Calculated properties

With ωB97M-V/SMD//B3LYP-D4 with no outer waters, we obtain for the aqueous equilibrium [Ce(H2O)8]³⁺ + C10H12N2O8⁴⁻ ⇌ [Ce(C10H12N2O8)(H2O)2]⁻ + 6 H2O (ligand, in any protonation state: ethylenediaminetetraacetate) (remark: this method missed its lab check; the method's mean absolute error on like measurements is 8.1 log units) a log10 K_assoc at T = 25 °C of 43.6 and a ΔG°_rxn(25 °C) of -249.0 kJ mol⁻¹.